Simulation summary

Crystal & Space group & Theory & max. atomic moment [Bohr magnetons] & J_s [T] & Magnetic energy difference ΔE = E_other − E_FM (lowest-energy other order) [meV per magnetic atom] \\
\hline
Li5Fe2O7 & C2/c & r2SCAN+U & 3.24 & 0.00 & -25 \\